First-principles data

[DFT-r2SCAN] a-In–Ga–Zn–O with cation ratio In:Ga:Zn = 3:1:1, O atom (bonded to 3 In and 1 Ga; 2.72 Å from the defect) at an O vacancy (charge +2; the missing O was bonded to 3 In; nearest metals In at 2.2 Å, In at 2.5 Å, In at 3.1 Å, Ga at 3.5 Å and In at 3.5 Å) (remark: such values missed their lab check; a learned potential made the glass): ¹⁷O C_Q = 3.46 MHz, electric field gradient asymmetry parameter = 0.35
[HSE06 on r2SCAN geometries] amorphous ternary oxide containing indium and gallium in a mole ratio of 2 to 1, O atom (bonded to 3 In and 1 Ga at 1.89 to 2.41 Å), defect-free, quenched sample 3 (remark: such values missed their lab check; a learned potential made the glass): ¹⁷O C_Q = 2.94 MHz
[LAK on r2SCAN geometries] amorphous form of Ga₂O₃, O atom (bonded to 3 Ga; 3.57 Å from the defect) at an O vacancy with one H 2.5 Å away (charge -1; as H on metal; the missing O was bonded to 3 Ga; the metals nearest to the vacant site are Ga at 1.1 Å, Ga at 1.6 Å, Ga at 2.5 Å, Ga at 3.1 Å and Ga at 3.4 Å) (remark: such values missed their lab check; a learned potential made the glass; metals trap two of the electrons): ¹⁷O C_Q = 5.73 MHz
[HSE06 on r2SCAN geometries] amorphous ternary oxide containing gallium and zinc in a mole ratio of 1 to 1, O atom (bonded to 2 Ga and 2 Zn at 1.87 to 2.10 Å), defect-free, quenched sample 8 (remark: such values missed their lab check; a learned potential made the glass): ¹⁷O C_Q = -2.12 MHz
[HSE06 on r2SCAN geometries] amorphous In-Ga-Zn oxide (In:Ga:Zn = 1:3:2), O atom (bonded to 2 In and 2 Zn; 2.99 Å from the defect) at an O vacancy (charge 0; the missing O was bonded to 1 In and 2 Zn; nearest metals Zn at 1.8 Å, In at 1.8 Å, Zn at 1.8 Å, In at 3.4 Å and In at 3.4 Å) (remark: such values missed their lab check; a learned potential made the glass): ¹⁷O C_Q = 0.77 MHz
[DFT-r2SCAN] amorphous ternary oxide containing indium and gallium in a mole ratio of 3 to 1, O atom (bonded to 4 In at 2.10 to 2.37 Å), defect-free, quenched sample 5 (remark: such values missed their lab check; a learned potential made the glass): ¹⁷O C_Q = 2.62 MHz, electric field gradient asymmetry parameter = 0.52
[HSE06 on r2SCAN geometries] amorphous ternary oxide containing gallium and zinc in a mole ratio of 1 to 5, O atom (bonded to 2 Ga and 1 Zn; 3.04 Å from the defect) at interstitial H (charge -1; as a hydroxyl; nearest metals Ga at 2.4 Å, Zn at 2.4 Å, Zn at 2.8 Å, Zn at 3.0 Å and Zn at 3.1 Å) (remark: such values missed their lab check; a learned potential made the glass; metals trap two of the electrons, and in HSE06 such forms are almost never as stable as charge +1; includes a lasting rearrangement of the glass): ¹⁷O C_Q = 4.62 MHz
[HSE06 on r2SCAN geometries] amorphous ternary oxide containing indium and gallium in a mole ratio of 1 to 5, O atom (bonded to 1 In and 2 Ga at 1.84 to 2.09 Å), defect-free, quenched sample 6 (remark: such values missed their lab check; a learned potential made the glass): ¹⁷O C_Q = 6.07 MHz
[DFT-r2SCAN] a-In–Ga–Zn–O with cation ratio In:Ga:Zn = 1:1:4, O atom (bonded to 1 In and 3 Zn at 1.98 to 2.16 Å), defect-free, quenched sample 6 (remark: such values missed their lab check; a learned potential made the glass): ¹⁷O C_Q = -1.98 MHz, electric field gradient asymmetry parameter = 0.54
[LAK on r2SCAN geometries] amorphous ternary oxide containing indium and zinc in a mole ratio of 1 to 2, O atom (bonded to 2 In and 2 Zn; 2.67 Å from the defect) at interstitial H (charge -1; as H on metal; nearest metals Zn at 1.7 Å, In at 2.0 Å, Zn at 2.7 Å, In at 2.8 Å and Zn at 2.9 Å) (remark: such values missed their lab check; a learned potential made the glass; usually not the lowest form at this charge; includes a lasting rearrangement of the glass): ¹⁷O C_Q = -3.75 MHz
[DFT-r2SCAN] a-In–Ga–Zn–O with cation ratio In:Ga:Zn = 10:1:1, O atom (bonded to 3 In and 1 Zn at 1.89 to 2.37 Å), defect-free, quenched sample 7 (remark: such values missed their lab check; a learned potential made the glass): ¹⁷O C_Q = 2.48 MHz, electric field gradient asymmetry parameter = 0.35
[HSE06 on r2SCAN geometries] amorphous ternary oxide containing indium and gallium in a mole ratio of 1 to 2, O atom (bonded to 1 In and 2 Ga at 1.83 to 2.23 Å), defect-free, quenched sample 8 (remark: such values missed their lab check; a learned potential made the glass): ¹⁷O C_Q = -3.75 MHz
[LAK on r2SCAN geometries] amorphous In2O3, O atom (bonded to 4 In; to 3 In without the defect; 3.38 Å from the defect) at an O vacancy with one H 3.8 Å away (charge -1; as H on metal; the missing O was bonded to 3 In; the metals nearest to the vacant site are In at 1.8 Å, In at 1.9 Å, In at 2.2 Å, In at 3.5 Å and In at 3.5 Å) (remark: such values missed their lab check; a learned potential made the glass; it may ionize in a larger cell; metals trap two of the electrons, and in HSE06 such forms are almost never as stable as charge +1; the sign means little, as η is near 1): ¹⁷O C_Q = -2.25 MHz
[HSE06 on r2SCAN geometries] amorphous ternary oxide containing gallium and zinc in a mole ratio of 1 to 2, O atom (bonded to 1 Ga and 3 Zn; 2.86 Å from the defect) at an O vacancy (charge 0; the missing O was bonded to 1 Ga and 2 Zn; nearest metals Ga at 1.5 Å, Zn at 1.5 Å, Zn at 1.9 Å, Ga at 3.0 Å and Zn at 3.3 Å) (remark: such values missed their lab check; a learned potential made the glass): ¹⁷O C_Q = -2.17 MHz
[DFT-r2SCAN] amorphous Ga-Zn oxide (Ga:Zn = 5:1), O atom (bonded to 3 Ga at 1.81 to 1.93 Å), defect-free, quenched sample 5 (remark: such values missed their lab check; a learned potential made the glass): ¹⁷O C_Q = 5.54 MHz, electric field gradient asymmetry parameter = 0.61
[DFT-r2SCAN] a-In–Ga–Zn–O with cation ratio In:Ga:Zn = 1:4:1, O atom (bonded to 1 In, 1 Ga and 1 Zn at 1.83 to 2.05 Å), defect-free, quenched sample 5 (remark: such values missed their lab check; a learned potential made the glass): ¹⁷O C_Q = 3.91 MHz, electric field gradient asymmetry parameter = 0.51
[DFT-r2SCAN] a-In–Ga–Zn–O with cation ratio In:Ga:Zn = 2:1:3, O atom (bonded to 2 In and 2 Zn at 1.97 to 2.22 Å), defect-free, quenched sample 4 (remark: such values missed their lab check; a learned potential made the glass): ¹⁷O C_Q = -2.15 MHz, electric field gradient asymmetry parameter = 0.66
[LAK on r2SCAN geometries] a-In–Ga–Zn–O with cation ratio In:Ga:Zn = 3:2:1, O atom (bonded to 1 In, 2 Ga and 1 Zn; 2.93 Å from the defect) at interstitial H (charge -1; as H on metal; nearest metals In at 1.8 Å, Ga at 2.0 Å, Zn at 2.0 Å, Ga at 2.8 Å and Ga at 3.1 Å) (remark: such values missed their lab check; a learned potential made the glass; usually not the lowest form at this charge): ¹⁷O C_Q = 2.27 MHz
[LAK on r2SCAN geometries] amorphous ternary oxide containing indium and gallium in a mole ratio of 1 to 1, O atom (bonded to 2 In and 1 Ga; 3.88 Å from the defect) at interstitial H (charge +1; as a hydroxyl; nearest metals In at 2.5 Å, Ga at 2.7 Å, In at 2.7 Å, In at 2.8 Å and Ga at 2.9 Å) (remark: such values missed their lab check; a learned potential made the glass): ¹⁷O C_Q = 4.12 MHz
[HSE06 on r2SCAN geometries] amorphous ternary oxide containing indium and zinc in a mole ratio of 5 to 1, O atom (bonded to 4 In at 2.18 to 2.29 Å), defect-free, quenched sample 5 (remark: such values missed their lab check; a learned potential made the glass; the sign means little, as η is near 1): ¹⁷O C_Q = 2.25 MHz
[DFT-r2SCAN] amorphous ternary oxide containing indium and zinc in a mole ratio of 1 to 5, O atom (bonded to 2 In and 2 Zn at 1.93 to 2.29 Å), defect-free, quenched sample 4 (remark: such values missed their lab check; a learned potential made the glass): ¹⁷O C_Q = 1.71 MHz, electric field gradient asymmetry parameter = 0.73
[DFT-r2SCAN] a-In–Ga–Zn–O with cation ratio In:Ga:Zn = 1:1:2, O atom (bonded to 1 In, 1 Ga and 2 Zn; 2.74 Å from the defect) at an O vacancy with one H 3.7 Å away (charge -1; as H on metal; the missing O was bonded to 2 Ga and 1 Zn; the metals nearest to the vacant site are Zn at 1.4 Å, In at 1.9 Å, Zn at 2.3 Å, Ga at 3.0 Å and Zn at 3.3 Å) (remark: such values missed their lab check; a learned potential made the glass; metals trap two of the electrons, and in HSE06 such forms are almost never as stable as charge +1): ¹⁷O C_Q = 3.69 MHz, electric field gradient asymmetry parameter = 0.48
[HSE06 on r2SCAN geometries] a-In–Ga–Zn–O with cation ratio In:Ga:Zn = 4:1:1, O atom (bonded to 1 In, 1 Ga and 2 Zn at 1.94 to 2.11 Å), defect-free, quenched sample 6 (remark: such values missed their lab check; a learned potential made the glass; the sign means little, as η is near 1): ¹⁷O C_Q = 1.60 MHz
[HSE06 on r2SCAN geometries] amorphous ternary oxide containing indium and zinc in a mole ratio of 2 to 1, O atom (bonded to 3 In and 1 Zn at 2.09 to 2.47 Å), defect-free, quenched sample 3 (remark: such values missed their lab check; a learned potential made the glass): ¹⁷O C_Q = 2.15 MHz
[DFT-r2SCAN] a-In–Ga–Zn–O with cation ratio In:Ga:Zn = 2:3:1, O atom (bonded to 2 In and 1 Ga; 3.14 Å from the defect) at an O vacancy (charge +2; the missing O was bonded to 1 In and 2 Ga; nearest metals Ga at 2.0 Å, In at 2.0 Å, Ga at 3.0 Å, Ga at 3.1 Å and Ga at 3.5 Å) (remark: such values missed their lab check; a learned potential made the glass): ¹⁷O C_Q = 4.59 MHz, electric field gradient asymmetry parameter = 0.24
[DFT-r2SCAN] a-In–Ga–Zn–O with cation ratio In:Ga:Zn = 1:2:1, O atom (bonded to 1 In, 1 Ga and 1 Zn; 3.52 Å from the defect) at interstitial H (charge +1; as a hydroxyl; nearest metals Ga at 2.4 Å, Ga at 2.5 Å, In at 2.6 Å, Ga at 2.7 Å and In at 3.0 Å) (remark: such values missed their lab check; a learned potential made the glass): ¹⁷O C_Q = 5.45 MHz, electric field gradient asymmetry parameter = 0.64